Simulation summary

aqueous [Ce(NH2O)(H2O)6]²⁺, distorted dodecahedral, doublet, ligand bound by 1 O on N and 1 amine N; ligand, in any protonation state: hydroxylamine / B3LYP-D4/C-PCM with no outer waters / bond length from Ce to the ligand's O on N 2.271 Å / bond distance between the cerium centre and the ligand's amine N atom 2.515 Å / shortest Ce–O(aqua) bond length 2.588 Å / longest Ce–O(aqua) distance 2.630 Å